{"compound": "MoSeTe", "space_group": "P-6m2, no. 187", "method": "PBEsol", "remark": "doubtful: it includes the strain energy of another functional's geometry", "formation energy [eV per atom]": -0.45}
{"compound": "cubic perovskite strontium zirconium oxide", "method": "r2SCAN", "density [g/cm³]": 5.268, "mean distance to the nearest neighbour [Å]": 2.247, "lattice constant a [Å]": 4.151, "shortest distance from Zr to another atom [Å]": 2.075, "measured": "density = 5.48 g/cm³ (cubic perovskite, pycnometry), a = 4.154 Å (cubic perovskite)"}
{"compound": "ordered Ga0.5Al0.5P", "space_group": "Cm, no. 8", "method": "GFN1-xTB (tight binding)", "volume [Å³ per atom]": 21.9}
{"compound": "HfZr3Se8", "space_group": "P-42m", "method": "PBE", "volume [Å³ per atom]": 24.1}
{"compound": "CoNi3", "space_group": "P4/mmm, no. 123", "method": "PBEsol", "lattice constant a [Å]": 2.883, "lattice constant c [Å]": 5.063, "density [g/cm³]": 9.272, "mean distance to the nearest neighbour [Å]": 2.399}
{"compound": "In2GaNAs2", "space_group": "P3m1, no. 156", "method": "PBE+D3(BJ)", "remark": "doubtful: it includes the strain energy of another functional's geometry", "formation energy [eV per atom]": -0.04}
{"compound": "Ga3Al3P5As", "space_group": "Pmm2, no. 25", "method": "HSE06@PBE", "calculated smallest direct gap [eV]": 2.225}
{"compound": "ordered Sc0.8In0.2N", "space_group": "R-3m, no. 166", "system": "ε_biax = +2.4% in the (0001) plane, all other strains zero", "method": "PET-MAD-S 1.6+D3(BJ) (machine-learned potential)", "energy relative to the unstrained cell [meV/atom]": 19.99, "mean in-plane stress, positive in tension [GPa]": 11.05}
{"compound": "CdI2-type hafnium(IV) selenide", "system": "-3% isotropic strain within the (0001) plane", "method": "PBE+D3(BJ)", "strain normal to the (0001) plane [%]": 1.137}
{"compound": "Ti3VC2N2", "space_group": "R3m", "system": "-1.5% biaxial strain in the (0001) plane", "method": "PBEsol", "density of states within about 0.2 eV of the Fermi level [states/eV per atom]": 0.397, "energy relative to the unstrained cell [meV/atom]": 8.291, "mean in-plane stress, positive in tension [GPa]": -9.453}
{"compound": "Ta3WC4", "space_group": "Pmmm, no. 47", "method": "r2SCAN", "calculated band gap [eV]": 0.00}
{"compound": "LaIr3Ge2", "space_group": "P6/mmm, no. 191", "system": "+1.5% strain applied along the [1-100] axis", "method": "r2SCAN", "remark": "without LO-TO splitting", "highest zone-center phonon [cm⁻¹]": 267}
{"compound": "HgSiCS", "space_group": "P3m1, no. 156", "method": "r2SCAN", "hole mass (harmonic mean over directions) [m_e]": 0.286}
{"compound": "Ag2GeO2", "space_group": "C2/c, no. 15", "system": "+2% strain applied along the [001] axis", "method": "PBEsol", "volume [Å³ per atom]": 15.2}
{"compound": "AuCu3Sn4", "space_group": "C2/m, no. 12", "method": "PET-OMAD-S (machine-learned potential)", "formation energy [eV per atom]": -0.10}
{"compound": "NiZnSn2", "space_group": "P-3m1, no. 164", "method": "LDA", "formation energy [eV per atom]": -0.11}
{"compound": "MoAl5", "space_group": "P6_322, no. 182", "method": "PBEsol", "density of states within about 0.4 eV of the Fermi level [states/eV per atom]": 0.193}
{"compound": "Sc2YInO6", "space_group": "R3, no. 146", "method": "GW (G₀W₀@PBE)", "calculated smallest direct gap [eV]": 5.170}
{"compound": "lead dichloride", "system": "2D sheet, in-plane εxx = εyy = +3%", "method": "HSE06", "calculated smallest direct gap [eV]": 4.805}
{"compound": "C15 MgZn2", "space_group": "Fd-3m, no. 227", "system": "starting from the Fd-3m phase", "method": "revTPSS", "calculated band gap [eV]": 0.00, "measured": "MgZn2 (phase not stated): band gap = 0 eV (metallic, no gap)"}
{"compound": "ordered In0.2Ga0.8As", "space_group": "I-4m2, no. 119", "system": "-1% isotropic strain within the (110) plane", "method": "PBEsol", "strain normal to the (110) plane [%]": 0.944}
{"compound": "Mg7Li", "space_group": "P-6m2, no. 187", "system": "ε_biax = -1.5% in the (0001) plane, all other strains zero", "method": "MEAM (force field)", "energy relative to the unstrained cell [meV/atom]": 2.641, "mean in-plane stress, positive in tension [GPa]": -1.290}
{"compound": "La2Fe3AuSi4", "space_group": "P-4m2, no. 115", "method": "LDA", "remark": "not the ground state; doubtful", "density of states within about 0.2 eV of the Fermi level [states/eV per atom]": 0.698, "largest spin moment on one atom [μB]": 1.048}
{"compound": "Pb6SiO8", "space_group": "P63mc", "method": "r2SCAN", "remark": "doubtful: it includes the strain energy of another functional's geometry", "formation energy [eV per atom]": -1.64}